Computed values

WAl₂O₆ (space group No. 136), hole carriers by r2SCAN with spin–orbit coupling => Seebeck coefficient at 900 K (doping 1e+18 per cm³) 702 μV/K, Seebeck coefficient at 900 K (doping 1e+19 per cm³) 504 μV/K, Seebeck coefficient at 900 K (doping 1e+20 per cm³) 308 μV/K, Seebeck coefficient at 900 K (doping 1e+21 per cm³) 131 μV/K